* K3AuI2 (I4/mmm): HSE06 single-crystal elastic constant C13 3.58 GPa, single-crystal elastic constant C33 25.09 GPa, single-crystal elastic constant C44 3.66 GPa, Poisson's ratio from the Hill-averaged bulk and shear moduli 0.274, longitudinal wave velocity of the polycrystalline aggregate 2.279 km/s, polycrystalline shear wave velocity 1.271 km/s
* In2Ga2AlP5 (I-4m2): PBEsol single-crystal elastic constant C13 58.61 GPa, single-crystal elastic constant C33 115.1 GPa, single-crystal elastic constant C44 52.98 GPa, Poisson's ratio from the Hill-averaged bulk and shear moduli 0.273, empirically estimated Vickers hardness 6.241 GPa, longitudinal wave velocity of the polycrystalline aggregate 5.664 km/s
* HfTeH2 (R3m): r2SCAN single-crystal elastic constant C13 36.16 GPa, single-crystal elastic constant C33 200.9 GPa, single-crystal elastic constant C44 47.76 GPa, Poisson's ratio from the Hill-averaged bulk and shear moduli 0.229, longitudinal wave velocity of the polycrystalline aggregate 4.427 km/s, polycrystalline shear wave velocity 2.625 km/s
* ZrPd2Zn (I4/mmm): PBEsol single-crystal elastic constant C13 141.7 GPa, single-crystal elastic constant C33 240.4 GPa, single-crystal elastic constant C44 64.21 GPa, orientationally averaged unscreened plasma frequency 2.175 eV, in-plane Drude plasma frequency 2.293 eV, Drude ħω_p (c-axis component) 1.918 eV
* BaMg2P2O8 (R-3): PBEsol single-crystal elastic constant C13 37.10 GPa, single-crystal elastic constant C33 69.36 GPa, single-crystal elastic constant C44 46.52 GPa, Poisson's ratio from the Hill-averaged bulk and shear moduli 0.212, longitudinal wave velocity of the polycrystalline aggregate 5.959 km/s, polycrystalline shear wave velocity 3.604 km/s
* ordered BeS0.2Se0.8 (R3m): PBEsol single-crystal elastic constant C13 35.93 GPa, single-crystal elastic constant C33 176.2 GPa, single-crystal elastic constant C44 49.95 GPa, Poisson's ratio from the Hill-averaged bulk and shear moduli 0.223, longitudinal wave velocity of the polycrystalline aggregate 6.267 km/s, polycrystalline shear wave velocity 3.740 km/s
* ordered MgGe0.5Sn0.5 (I4/mmm): HSE06 single-crystal elastic constant C13 37.23 GPa, single-crystal elastic constant C33 97.28 GPa, single-crystal elastic constant C44 9.98 GPa, Poisson's ratio from the Hill-averaged bulk and shear moduli 0.413
* Co4Al3GaGe4 (I4mm): PBEsol single-crystal elastic constant C13 87.10 GPa, single-crystal elastic constant C33 315.6 GPa, single-crystal elastic constant C44 63.63 GPa, max. atomic spin moment ms 0.448 Bohr magnetons, Poisson's ratio from the Hill-averaged bulk and shear moduli 0.275, longitudinal wave velocity of the polycrystalline aggregate 5.854 km/s
* IrAu3 (I4/mmm): PBEsol single-crystal elastic constant C13 204.3 GPa, single-crystal elastic constant C33 245.1 GPa, single-crystal elastic constant C44 73.81 GPa, orientationally averaged unscreened plasma frequency 4.496 eV, in-plane Drude plasma frequency 4.675 eV, Drude ħω_p (c-axis component) 4.115 eV
* CsMg4Bi3 (P4/mmm): PBEsol+D3(BJ) single-crystal elastic constant C13 16.24 GPa, single-crystal elastic constant C33 38.26 GPa, single-crystal elastic constant C44 16.52 GPa, Poisson's ratio from the Hill-averaged bulk and shear moduli 0.235, longitudinal wave velocity of the polycrystalline aggregate 2.970 km/s, polycrystalline shear wave velocity 1.749 km/s
* FrAg3S2 (P-3m1): PBEsol single-crystal elastic constant C13 9.37 GPa, single-crystal elastic constant C33 10.06 GPa, single-crystal elastic constant C44 9.52 GPa, Poisson's ratio from the Hill-averaged bulk and shear moduli 0.257, longitudinal wave velocity of the polycrystalline aggregate 2.047 km/s, polycrystalline shear wave velocity 1.170 km/s
* HfSiC2 (P63mc): PBEsol single-crystal elastic constant C13 127.7 GPa, single-crystal elastic constant C33 267.7 GPa, single-crystal elastic constant C44 29.91 GPa, Poisson's ratio from the Hill-averaged bulk and shear moduli 0.354, longitudinal wave velocity of the polycrystalline aggregate 5.809 km/s, polycrystalline shear wave velocity 2.764 km/s
* Zn2GaPN4 (I-4): LDA single-crystal elastic constant C13 165.0 GPa, single-crystal elastic constant C33 292.8 GPa, single-crystal elastic constant C44 152.0 GPa, Poisson's ratio from the Hill-averaged bulk and shear moduli 0.276, longitudinal wave velocity of the polycrystalline aggregate 7.822 km/s, polycrystalline shear wave velocity 4.354 km/s
* Al7P2As2Sb3 (I-4m2): PBEsol single-crystal elastic constant C13 50.27 GPa, single-crystal elastic constant C33 96.06 GPa, single-crystal elastic constant C44 44.52 GPa, Poisson's ratio from the Hill-averaged bulk and shear moduli 0.275, empirically estimated Vickers hardness 5.324 GPa, longitudinal wave velocity of the polycrystalline aggregate 5.546 km/s
* AuAlSe2 (P42/m): r2SCAN single-crystal elastic constant C13 8.06 GPa, single-crystal elastic constant C33 58.72 GPa, single-crystal elastic constant C44 5.83 GPa, Poisson's ratio from the Hill-averaged bulk and shear moduli 0.258, longitudinal wave velocity of the polycrystalline aggregate 2.036 km/s, polycrystalline shear wave velocity 1.163 km/s
* NaIrS2 (P-3m1): HISS single-crystal elastic constant C13 40.14 GPa, single-crystal elastic constant C33 107.7 GPa, single-crystal elastic constant C44 29.91 GPa, Poisson's ratio from the Hill-averaged bulk and shear moduli 0.267, longitudinal wave velocity of the polycrystalline aggregate 4.743 km/s, polycrystalline shear wave velocity 2.673 km/s
* MgHg2ZnS4 (I-42m): PBEsol single-crystal elastic constant C13 55.89 GPa, single-crystal elastic constant C33 75.02 GPa, single-crystal elastic constant C44 28.46 GPa, Poisson's ratio from the Hill-averaged bulk and shear moduli 0.361, longitudinal wave velocity of the polycrystalline aggregate 3.996 km/s, polycrystalline shear wave velocity 1.861 km/s
* Li2MgZnSb2 (P-4m2): PBEsol single-crystal elastic constant C13 27.64 GPa, single-crystal elastic constant C33 73.08 GPa, single-crystal elastic constant C44 31.34 GPa, Poisson's ratio from the Hill-averaged bulk and shear moduli 0.234, longitudinal wave velocity of the polycrystalline aggregate 4.298 km/s, polycrystalline shear wave velocity 2.533 km/s
* Ag2GaBS4 (I-4): r2SCAN single-crystal elastic constant C13 69.48 GPa, single-crystal elastic constant C33 94.41 GPa, single-crystal elastic constant C44 17.80 GPa, Poisson's ratio from the Hill-averaged bulk and shear moduli 0.383, longitudinal wave velocity of the polycrystalline aggregate 4.806 km/s, polycrystalline shear wave velocity 2.091 km/s
* CsRbLi2Te2 (P4mm): PBEsol single-crystal elastic constant C13 12.05 GPa, single-crystal elastic constant C33 25.96 GPa, single-crystal elastic constant C44 7.20 GPa, Poisson's ratio from the Hill-averaged bulk and shear moduli 0.264, longitudinal wave velocity of the polycrystalline aggregate 2.761 km/s, polycrystalline shear wave velocity 1.564 km/s
* KScTe2 (R-3m): PBEsol single-crystal elastic constant C13 20.30 GPa, single-crystal elastic constant C33 55.42 GPa, single-crystal elastic constant C44 21.64 GPa, Poisson's ratio from the Hill-averaged bulk and shear moduli 0.249, longitudinal wave velocity of the polycrystalline aggregate 3.636 km/s, polycrystalline shear wave velocity 2.101 km/s
* AgGa3P2Se2 (P-4m2): PBEsol single-crystal elastic constant C13 56.37 GPa, single-crystal elastic constant C33 108.0 GPa, single-crystal elastic constant C44 32.91 GPa, Poisson's ratio from the Hill-averaged bulk and shear moduli 0.314, longitudinal wave velocity of the polycrystalline aggregate 4.709 km/s, polycrystalline shear wave velocity 2.452 km/s
* Ti2AlSn (I-4m2): PBEsol single-crystal elastic constant C13 47.62 GPa, single-crystal elastic constant C33 241.1 GPa, single-crystal elastic constant C44 62.77 GPa, orientationally averaged unscreened plasma frequency 3.548 eV, in-plane Drude plasma frequency 3.622 eV, Drude ħω_p (c-axis component) 3.394 eV
* TlSnF3 (R-3): rVV10 single-crystal elastic constant C13 16.29 GPa, single-crystal elastic constant C33 34.29 GPa, single-crystal elastic constant C44 4.98 GPa, Poisson's ratio from the Hill-averaged bulk and shear moduli 0.427, longitudinal wave velocity of the polycrystalline aggregate 2.203 km/s, polycrystalline shear wave velocity 0.787 km/s
* Ru7Al2 (P-3m1): PBEsol single-crystal elastic constant C13 150.5 GPa, single-crystal elastic constant C33 477.4 GPa, single-crystal elastic constant C44 66.45 GPa, max. atomic spin moment ms 1.008 Bohr magnetons, Poisson's ratio from the Hill-averaged bulk and shear moduli 0.355, longitudinal wave velocity of the polycrystalline aggregate 6.046 km/s
* In3Ga4P7 (R3m): PBEsol single-crystal elastic constant C13 40.06 GPa, single-crystal elastic constant C33 153.0 GPa, single-crystal elastic constant C44 36.60 GPa, Poisson's ratio from the Hill-averaged bulk and shear moduli 0.267, empirically estimated Vickers hardness 6.238 GPa, longitudinal wave velocity of the polycrystalline aggregate 5.395 km/s
* Ca2IrH5 (I4mm): PBEsol single-crystal elastic constant C13 27.19 GPa, single-crystal elastic constant C33 112.8 GPa, single-crystal elastic constant C44 36.35 GPa, Poisson's ratio from the Hill-averaged bulk and shear moduli 0.214, longitudinal wave velocity of the polycrystalline aggregate 4.603 km/s, polycrystalline shear wave velocity 2.778 km/s
* ordered Sc0.6In0.4N (I4/mmm): PBEsol single-crystal elastic constant C13 124.7 GPa, single-crystal elastic constant C33 325.9 GPa, single-crystal elastic constant C44 133.7 GPa, Poisson's ratio from the Hill-averaged bulk and shear moduli 0.235, longitudinal wave velocity of the polycrystalline aggregate 7.741 km/s, polycrystalline shear wave velocity 4.557 km/s
* CdMgSSe (P-4m2): PBEsol single-crystal elastic constant C13 47.77 GPa, single-crystal elastic constant C33 62.84 GPa, single-crystal elastic constant C44 23.34 GPa, Poisson's ratio from the Hill-averaged bulk and shear moduli 0.364, longitudinal wave velocity of the polycrystalline aggregate 4.311 km/s, polycrystalline shear wave velocity 1.993 km/s
* SrSnSe2 (R-3m): LDA single-crystal elastic constant C13 43.32 GPa, single-crystal elastic constant C33 82.89 GPa, single-crystal elastic constant C44 46.05 GPa, Poisson's ratio from the Hill-averaged bulk and shear moduli 0.271, longitudinal wave velocity of the polycrystalline aggregate 4.132 km/s, polycrystalline shear wave velocity 2.316 km/s
* CsBeP (P4/nmm): PBEsol single-crystal elastic constant C13 3.92 GPa, single-crystal elastic constant C33 2.95 GPa, single-crystal elastic constant C44 4.99 GPa, Poisson's ratio from the Hill-averaged bulk and shear moduli 0.120, longitudinal wave velocity of the polycrystalline aggregate 2.548 km/s, polycrystalline shear wave velocity 1.674 km/s
* BSiPN4 (R3): PBEsol+D3 single-crystal elastic constant C13 103.5 GPa, single-crystal elastic constant C33 344.2 GPa, single-crystal elastic constant C44 28.98 GPa, Poisson's ratio from the Hill-averaged bulk and shear moduli 0.328, longitudinal wave velocity of the polycrystalline aggregate 11.12 km/s, polycrystalline shear wave velocity 5.627 km/s